DFT results

1. Ga₂In₅As₂Sb₅ in #160, under 1 GPa pressure: PET-OMat-S (machine-learned potential) volume 32.0 A^3/atom